DFT results

Q: What does r2SCAN give for BaNiSn [Pnma, no. 62]?
A: The theoretical VBM–CBM gap is 0.00 eV.